Cs2K2ZnP2 in R-3m, -0.75% biaxial strain in the (11-20) plane by DFT-PBEsol → minimum optical phonon frequency ω_min at the Γ point (imaginary modes negative) 40.57 1/cm, average ε∞ 5.069, long-wavelength index of refraction (isotropic average) 2.251